Calculated properties

Within r2SCAN, Tb3GaTe2 (Immm) is found to have an atomic volume of 28.4 Å^3/atom.
Ag2AsSe3 (Imm2) was studied in r²SCAN+rVV10, where its atomic volume equals 25.2 Å^3/atom.